{"formula": "monoclinic BaHCl3", "sg": "P2_1/c", "xc": "HSE06", "theoretical VBM–CBM gap [eV]": 6.84}
{"formula": "(111)-oriented orthorhombic SmNbN2 surface", "sg": "Pnma", "xc": "r2SCAN", "surface energy per unit area [J/m^2]": 1.61}
{"formula": "orthorhombic YSeS", "sg": "Immm", "xc": "r2SCAN", "ρ_calc [g/cm^3]": 4.61, "energy relative to competing phases [meV per atom]": 16, "E_coh [eV per atom]": 5.13}
{"formula": "triclinic TlAgPbAs2S5", "sg": "P-1", "xc": "r2SCAN+rVV10", "volume [A^3/atom]": 23.8}